Computed values

At the r2SCAN+rVV10 on rev-vdW-DF2 geometries level, an ordered monolayer of the amine C4H11N (R-NH2 → RNH2*, R = butyl) on bare rutile TiO2(110) (remark: not checked against measurements; sensitive to the slab's thickness; a small difference, which magnifies errors; at one density or more, not every molecule is bonded to the surface) shows an energy change per molecule added on taking the packing density from 3.49 to 5.23 per nm² (negative if energy is released) of -0.6 eV.